DFT results

| formula | space group | system | functional | remark | result |
|---|---|---|---|---|---|
| Sr2Lu2Cu2Se3S3 | #8 | ε_[010] = +1.5%, uniaxial | GGA-PBEsol | doubtful | mean electronic relative permittivity 7.481; long-wavelength refractive index (mean over directions) 2.735 |
| Mo2IrRh | #123 | (001) biaxial strain, ε = +2.4% | AM05 | - | density of states within about 0.2 eV of the Fermi level 0.520 states/eV per atom; mean Fermi velocity 6.786 10⁵ m/s; energy relative to the unstrained cell 26.62 meV/atom; mean in-plane stress, positive in tension 12.55 GPa |
| CrNi2 | P63/mmc | on the lattice of CrRh2 | HSE06 | - | magnetic moment 1.78 μB per atom |
| Heusler ScCu2In | - | (001) biaxial strain, ε = -1% | GGA-PBEsol | without LO-TO splitting | highest zone-center phonon 242 cm⁻¹ |